Computed values

With optB88-vdW//rev-vdW-DF2, we obtain for Si$_3$H$_8$* → SiH$_3$SiHSiH$_3$* + H* on NiSi(111) (Ni/Si-terminated) with 1.9 nm⁻² of preadsorbed acetylacetonate (1.54 nm² cell, acac: acetylacetonate) (remark: the same calculation in rev-vdW-DF2 missed its lab check on clean surfaces' barriers) an E$_{TS}$ − E(separately adsorbed products) of 1.12 eV.

With RPBE//rev-vdW-DF2, we obtain for the reaction Si2H6* → 2 SiH3* on Si-terminated tetragonal MoSi2(112) precovered with 19.4 Mo per nm² (1.24 nm² cell) (remark: the surface itself rearranges; an adsorbed state may be short-lived; the layer rearranges into a lower form than its reference; the path may rise further; only an estimate, as no saddle converged; further bonds break past the saddle) an E$_{TS}$ − E(separately adsorbed products) of 1.66 eV.

With rev-vdW-DF2, we obtain for the dissociation of adsorbed CH$_3$OH into adsorbed CH$_2$OH and H on F-precovered Rh(111) (11.9 F atoms per nm²) (in-plane cell area 1.01 nm²) (remark: this method missed its lab check on clean surfaces' barriers; includes a transfer of charge that depends on the cell, and is probably overstated; the barrier may be too high, as the path starts above the reactants' lowest state; only an estimate, as no saddle converged) an E$_{TS}$ − E(separately adsorbed products) of 1.16 eV.

Calculations on the reaction Al(CH3)3* → Al(CH3)2* + CH3* on Al-terminated Al3Ta(110) precovered with 8.6 CH3O per nm² (1.4 nm² cell) with r2SCAN+rVV10//rev-vdW-DF2 (remark: the same calculation in rev-vdW-DF2 missed its lab check on clean surfaces' barriers; the surface itself rearranges; the layer rearranges into a higher form than its reference, and a lower one may exist; an adsorbed state may be short-lived; the layer has a lower arrangement that the search missed; the saddle has no imaginary mode on a rigid slab; getting through the layer probably has a higher barrier) yield an E$_{TS}$ − E(separately adsorbed products) of 1.71 eV.

With rev-vdW-DF2, we obtain for the reaction H2* → 2 H* on Al-terminated RuAl(100) precovered with 7.4 CH3 per nm² (in-plane cell area 1.07 nm²) (remark: this method missed its lab check on clean surfaces' barriers) an E$_{TS}$ − E(separately adsorbed products) of 1.68 eV, a saddle-point energy with respect to the gaseous reactant of 0.92 eV and a ΔE$_{TS}$ relative to the clean surface (gas-phase reference for both) of 0.11 eV.